When the Va_Ga–O_As complex in GaAs (energetically preferred configuration in each charge state) is calculated with DD-r2SCAN, the algebraically smallest eigenvalue of Pij, the elastic dipole tensor, in the 0 charge state (positive if the crystal expands) is -18.6 eV, the middle principal value of the elastic dipole tensor Pij at q = 0 (positive = expands the crystal) is -18.6 eV and the highest principal component of the elastic dipole tensor, P_max (charge state 0, positive for expansion of the host) is -2.1 eV.
When MoO2Cl2 adsorbed on a full inhibitor layer of 1,3-dimethylimidazol-2-ylidene (bound by IMe → C5H7N2* + ½ H2; 3.4 per nm²), less one molecule per cell, on bare TiN(100) surface (surface cell area 1.78 nm²) is calculated with rev-vdW-DF2//r2SCAN+rVV10 (remark: not checked against measurements; its electronic state is in doubt), the energy change on adsorption of the intact molecule (negative if bound) is -4.06 eV.
When the reaction C3H9OSi* + H* → C3H10OSi at a full inhibitor layer of chlorotrimethylsilane (bound by SiMe3Cl + H* → SiC3H9* + HCl; 2.5 per nm²) on amorphous HfO2 surface with an OH density of 6.7 nm⁻² (surface cell area 1.19 nm²) is calculated with transition-state theory on r2SCAN+rVV10 (remark: this method missed its lab check on layers' densities and losses; one patch of a glass that a learned potential made), the log10 of the net rate per site in s⁻¹ at 150 °C, for this reaction in the absence of competing ones is -7.8, the log10 of the net rate per site in s⁻¹ at 250 °C, for this reaction in the absence of competing ones is -2.8, the log10 of the net rate per site in s⁻¹ at 350 °C, for this reaction in the absence of competing ones is 0.5 and the log10 of the net rate per site in s⁻¹ at 450 °C, for this reaction in the absence of competing ones is 2.9.
When Ru_i in Si (charge +1, spin 1/2, about D2d symmetry, nucleus: Si with 4 Si at 2.35 to 2.38 Å and 1 Ru at 2.77 Å, 2.77 Å from the atom with the most spin, mean of 2 alike) is calculated with r2SCAN on HSE06 geometries (remark: rough, as it's sensitive to the k-mesh; the isotropic part lacks core polarization), the ²⁹Si Fermi contact term is -0.94 MHz and the axial spin-dipolar term b of the ²⁹Si A-tensor (A∥ = a_iso + 2b) is -1.97 MHz.
We ran HISS on interstitial H in the GeO2/Ge(001) interface region (1.7 Å into the amorphous GeO2 from interface 1, bonded to 1 O at charge +1, bonded to 1 H at charge -1, Fermi level at the VBM of Ge, against H2 molecules) (remark: one site in one model; the H stays a proton, with its electrons on the stack's own atoms; not checked against measurements) and found that its formation energy of the defect with charge q = 0 is 0.82 eV.
When the reaction Mo(acac)* → Mo* + acac* on Mo(111) (acac: acetylacetonate) is calculated with RPBE//rev-vdW-DF2 (remark: this method puts whole depositions too far uphill), the ΔE_rxn (species adsorbed separately) is -0.11 eV.
We ran r2SCAN with a full core hole on a random O atom in amorphous oxide with a metal composition of In:Ga:Zn = 4:2:3 (pristine) (remark: such values missed their lab check; a learned potential made the glass) and found that its ⟨E_onset⟩ of O K-edge XAS over the 3 sites bound to 3 In and 1 Zn (σ = 0.25 Mb, 1 eV smearing, energy scale set by the measured ZnO peak) is 531.57 eV, its ⟨E_onset⟩ of O K-edge XAS over the 4 sites bound to 1 In and 2 Ga (σ = 0.25 Mb, 1 eV smearing, energy scale set by the measured ZnO peak) is 532.35 eV, its 6-site average of the K-shell photoabsorption threshold Eth of O in a coordination environment of 1 In, 1 Ga and 1 Zn (0.25 Mb crossing, 1 eV smearing, calibrated to the experimental ZnO peak position) is 531.80 eV, its normalized first moment of the O K-edge absorption spectrum over 528–548 eV (1 eV broadening, calibrated to the measured ZnO peak, 32-site average) is 538.52 eV, its O K-edge XANES centroid energy (min. of 32 sites, range 528–548 eV, broadening 1 eV, calibrated to the expt. ZnO peak) is 538.07 eV and its normalized first moment of the O K-edge XAS over 528–548 eV (1 eV broadening, energy axis aligned to the experimental ZnO peak, highest of 32 sites) is 538.98 eV.
When a free-standing (101) slab of tetragonal (P42/nmc) Hf0.5Zr0.5O2 with 5 cation layers (Miller indices referred to a 3.6 × 3.6 × 5.2 Å cell, alternating Hf and Zr planes, 4 H2O adsorbed per 45 Å² cell on each surface) is calculated with r2SCAN+rVV10 (remark: not checked against measurements; it may have no barrier to the lower form; sensitive to the arrangement of H; only metastable), the average Bader charge on the cations of cation plane 1, counting from the surface of higher vacuum energy is 2.68 e, the average Bader charge on the cations of cation plane 2, counting from the surface of higher vacuum energy is 2.68 e, the average Bader charge on the cations of cation plane 3, counting from the surface of higher vacuum energy is 2.68 e, the average Bader charge on the cations of cation plane 4, counting from the surface of higher vacuum energy is 2.68 e and the average Bader charge on the cations of cation plane 5, counting from the surface of higher vacuum energy is 2.68 e.
When the reaction BN* → B* + N* on Ir(211) is calculated with harmonic transition-state theory on RPBE//rev-vdW-DF2 (remark: the barrier may be too low, as DFT didn't follow the whole path), the log10 of the forward rate constant in s⁻¹ at 200 °C is 0.0, the log10 of the forward rate constant in s⁻¹ at 300 °C is 2.3, the log10 of the forward rate constant in s⁻¹ at 400 °C is 3.9 and the log10 kb (s⁻¹ per site, unit coverages) at 300 °C is 0.9.
We ran ωB97M-V with measured sublimation enthalpies on the reaction RhCp(CO)2(g) + 5 NH3(g) → Rh(s) + 5 HCN(g) + 2 CO(g) + 15/2 H2(g) (remark: this method missed its lab check) and found that its ΔH_298K for the reaction is 8.77 eV.
When the gas-phase reaction SiI3OCH(CH3)2 → CH3CHCH2 + SiI3OH is calculated with ωB97M(2)//PBE0-D3(BJ) (remark: not checked against measurements), the 298 K enthalpy of reaction is 76.2 kJ/mol.
We ran rev-vdW-DF2//r2SCAN+rVV10 on the reaction O-H* + HfCl4 → O-HfCl3* + HCl at a full inhibitor layer of 1,2,4-triazole (bound by triazole + OH* → C2H2N3* + H2O; 3.4 per nm²), less one molecule per cell, on amorphous SiO2 with 4.1 OH per nm² (1.45 nm² cell) (remark: not checked against measurements; one patch of a glass that a learned potential made; the slab has a lower form) and found that its ΔE‡ relative to the separated reactants is -0.71 eV, its activation energy from the adsorbed state is 0.75 eV, its inhibitor-induced shift in transition-state energy (inhibited minus uninhibited surface, each at its best site) is -0.24 eV, its reaction energy to the adsorbed products, relative to the separated reactants is -1.28 eV and its E(separated products) − E(separated reactants) is -0.88 eV.
When Ni diffusion by exchange with a vacancy in TiC (Fm-3m) (at a C lattice site with a paired C vacancy, rich limits bounded by the pure elements or by spontaneously forming vacancies, no competing compounds included) is calculated with DFT (r2SCAN) (remark: this method missed its lab check; diffusion in real samples may be far faster), the Q with thermal equilibrium vacancies (Ti-rich limit) is 2.15 eV and the Q with thermal equilibrium vacancies (C-rich limit) is 2.94 eV.
When the reaction GeH4(g) → GeH3* + H* (dissociative adsorption; GeH3 goes to the Al rest atom and H to the Al adatom) at an adatom and the nearest rest atom (bare Al and bare Al) on clean AlN(0001)-2×2 with Al adatoms (1.00 nm² cell) is calculated with ωB97M-V//r2SCAN+rVV10 (remark: not checked against measurements), the adsorption energy prior to reaction, negative for binding is -0.61 eV.
We ran LAK on r2SCAN geometries on an O atom (bonded to 1 Ga and 2 Zn; 2.79 Å from the defect) at interstitial H (charge -1; as H on metal; nearest metals Ga at 1.6 Å, Zn at 2.4 Å, Ga at 3.3 Å, Zn at 3.4 Å and Zn at 3.5 Å) in amorphous InGaZnO4 of low density (4.75 g/cm³) (remark: such values missed their lab check; a learned potential made the glass; usually not the lowest form at this charge) and found that its ¹⁷O NMR quadrupolar coupling parameter C_Q is 3.73 MHz.
When the Si vacancy on the Si/Ti-terminated (001) surface of FeB-type TiSi (most stable termination, unreconstructed) is calculated with RPBE + transition-state theory with r2SCAN vibrations (remark: the same calculation in r2SCAN missed its lab check on pure metals' adatoms; uses lower magnetic states in which it wasn't relaxed; this ideal face wouldn't be stable in equilibrium), the log₁₀(D⊥ / cm² s⁻¹) of the defect at 300 °C, perpendicular to [010] is -21.0, the log10 of the surface-layer thickness–diffusivity product for mass transport (δD, cm^3 s^-1), 100 °C, across [010], at exact stoichiometry is -58.2, the log10 of the surface-layer thickness–diffusivity product for mass transport (δD, cm^3 s^-1), 300 °C, across [010], at exact stoichiometry is -40.3 and the log10 of the surface-layer thickness–diffusivity product for mass transport (δD, cm^3 s^-1), 400 °C, across [010], at exact stoichiometry is -35.4.
We ran HSE06 on r2SCAN geometries (VASP) on Si on Ge's site at the I3 (T2) stacking fault on (0001) in Ge (P63/mmc) (charge 0) (remark: not checked against measurements) and found that its ΔE_seg (site adjacent to the fault plane, nearest position, negative = segregation favored) is 0.007 eV and its ΔE_seg (most favorable site near the fault, negative = segregation favored) is -0.010 eV.
When the MoCl4 adsorbate on the Si termination of hexagonal MoSi2(10-11) is calculated with detailed balance with unit sticking on r2SCAN+rVV10//rev-vdW-DF2 (remark: the same calculation in rev-vdW-DF2 missed its lab check on binding energies; the surface itself rearranges; some starts fell apart, so it may be short-lived), the log10(kd/s⁻¹) for desorption at 200 °C is -7.2, the log10(kd/s⁻¹) for desorption at 300 °C is -2.8 and the log10(kd/s⁻¹) for desorption at 400 °C is 0.2.
We ran DFT (r2SCAN) on Zr substituting for Al at the Σ3 (111)[1-10] symmetric tilt grain boundary in NiAl with the CsCl structure (0.57 nm² per solute atom) (remark: not checked against measurements) and found that its Rice-Wang strengthening energy per solute atom (positive = strengthening, negative = embrittling), solute in its most stable site on either fracture surface is -0.19 eV, its areal change in separation energy caused by the solute, for the most favorable site on either fracture surface is -0.05 J m⁻² and its ΔE_seg,surf vs substitutional site in bulk NiAl, most stable site on either fracture surface, negative if bound is -1.24 eV.
We ran DFT (r2SCAN) on W on Zr's site in monoclinic ZrO2 (P21/c) (net spin 2 μB at charge 0 and 3 μB at charge -1) (remark: the host also self-traps holes; such energies were too low in their lab check) and found that its Eem for hole capture at q = -1 (vertical, if radiative) is 2.92 eV.
When antiperovskite Ni3InN (r2SCAN-optimized geometry) is calculated with r2SCAN + spin-orbit coupling + Boltzmann transport with a constant mean free path (remark: the same calculation in r2SCAN missed its lab check), the ordinary RH at 295 K (low-field limit, negative if electron-like) is 6.77 ×10⁻¹⁰ m³/C.
When thermal ALD of Ru on Ru(10-15) from Ru(C6H6)(chd), then O2 (doses: 10 Pa for 2 s then 100 Pa for 10 s, with 5 s purges, chd: 1,3-cyclohexadiene) is calculated with a mean-field microkinetic model on optB88-vdW//rev-vdW-DF2 (worse than guessing on published processes) (remark: this model missed its lab check; every site acts as a step edge in the model; the precursor already loosens a ligand as it lands; the model has no sink for the precursor's carbon, so any that stays limits growth; saturation is unsure, as dense layers rebuild the surface; self-limited growth, with solid RuO2 favoured), the net GPC (Ru, 300 °C) is 3.6 atoms/nm².
When Mo/N-terminated β-Mo2N(001) with adsorbed MoO2(HBr)(NH)Br is calculated with RPBE//rev-vdW-DF2 (remark: the same calculation in rev-vdW-DF2 missed its lab check; some starts fell apart, so it may be short-lived), the E_form (ref. Mo(s), HBr(g), NH3(g), H2O(g), H2(g)) is -3.02 eV.
When the removal of one surface atom as WCl5(g) on W(110) + 14.2 Cl/nm² (adsorbed on the bare surface) (0.85 nm² supercell) is calculated with r2SCAN+rVV10 (remark: not checked against measurements; a rebuilt layer, which a real surface needn't reach; an upper bound), the E_removal (easiest site found, any ligands from the surface) is 1.18 eV.
We ran DFT (r2SCAN) on an In atom (neighbours O at 2.04, 2.11, 2.12, 2.13 and 2.46 Å; nearest metal In at 3.33 Å; 2.45 Å from the defect) at an O vacancy (charge +1; the missing O was bonded to 2 In, 1 Ga and 1 Zn; nearest metals Ga at 1.9 Å, In at 2.4 Å, In at 2.5 Å, Zn at 2.5 Å and In at 3.6 Å) in amorphous oxide with a metal composition of In:Ga:Zn = 3:1:1 (remark: not checked against measurements; a learned potential made the glass; it may ionize in a larger cell; this method's Ga and In couplings were 30 to 70% too small in two measured radicals; the isotropic part lacks core polarization; this form is never the stable one in HSE06) and found that its ¹¹⁵In hyperfine tensor average (Axx + Ayy + Azz)/3 is 193 MHz, its principal ¹¹⁵In hyperfine coupling constant of least magnitude is 192 MHz, its intermediate-magnitude principal value of the ¹¹⁵In hyperfine tensor is 192 MHz and its largest-magnitude principal value of the ¹¹⁵In hyperfine tensor is 197 MHz.
When the reaction HCN* → CN* + H* on Si-terminated TaSi2(10-12) is calculated with optB88-vdW//rev-vdW-DF2 (remark: not checked against measurements; the surface itself rearranges), the ΔE_rxn (species adsorbed separately) is 0.37 eV.
When the Ru_n cluster (n = 3) adsorbed on a 1T-phase SnS2 monolayer (most stable 3D or vertical isomer) is calculated with r2SCAN+rVV10, the shortest Ru-Ru internuclear distance in the cluster is 2.34 Å, the shortest distance to a surface S atom is 2.17 Å, the cluster charge by Bader (QTAIM) partitioning is 0.85 e, the net Hirshfeld spin moment of the cluster is 2.1 Bohr magnetons and the cluster adhesion energy referenced to the unrelaxed gas-phase cluster in its supported shape (positive means bound) is 6.78 eV.
When the gas-phase dissociative electron attachment e⁻ + AlPhCl → AlPh + Cl⁻ is calculated with r2SCAN-D4//ωB97X-D3(BJ) (remark: not checked against measurements), the thermochemical threshold Eth(0 K) is 0.37 eV.
When N-vacancy defect near the interface between Si4O5N2 and Si(001) (z = 0.4 Å into a-Si4O5N2 (z = 0 at interface 1), bonding neighbors: 3 Si) is calculated with DFT (r2SCAN) (remark: one site in one model; the defect moves or rebonds away from this site; the same calculation in HSE06 missed its lab check), the effective U for charge state 0 is 0.29 eV.
We ran RPBE//rev-vdW-DF2 on an adlayer of tmeda on Co/Si-terminated CoSi(100) (1.17 nm² cell, tmeda: tetramethylethylenediamine) (remark: not checked against measurements) and found that its mean adsorption energy (per adsorbate, negative for favorable adsorption) at a surface density of 0.9 nm⁻² is -0.16 eV, its mean adsorption energy (per adsorbate, negative for favorable adsorption) at a surface density of 1.7 nm⁻² is 0.35 eV and its mean adsorption energy (per adsorbate, negative for favorable adsorption) at a surface density of 2.6 nm⁻² is 0.47 eV.
We ran r2SCAN+rVV10 on rescaled rev-vdW-DF2 geometries on Cl substituting for one Si atom at a depth of 6.1 Å in Si-terminated CoSi2(111) (remark: the same calculation in rev-vdW-DF2 missed its lab check on pure metals; the thin clean slab is slightly more stable with its upper planes slid) and found that its E_sub (Cl from HCl(g) − ½H2(g), Si to Si(s)) is 3.58 eV.
We ran ωB97X-D3(BJ) on gaseous GeEtCl (name: chloro(ethyl)germanium) and found that its charge on the Ge atom from Hirshfeld population analysis (HPA) is 0.32 e, its Hirshfeld fragment charge of C2H5 is -0.11 e and its charge on the Cl atom from Hirshfeld population analysis (HPA) is -0.21 e.